CaZn2GaAl (Imm2), on the lattice of LaZn2GaAl
functional: HSE
calculated energy gap: 0.00 eV